{"formula": "NaYAsBr", "sg": "P4/mmm, no. 123", "case": "-2% equibiaxial strain in (001)", "xc": "CHGNet 0.3.0 (machine-learned potential)", "remark": "without LO-TO splitting", "highest zone-center phonon [cm⁻¹]": 163}
{"formula": "Ge5Si9", "sg": "R3m, no. 160", "xc": "Tersoff (force field)", "remark": "without LO-TO splitting", "highest zone-center phonon [cm⁻¹]": 515}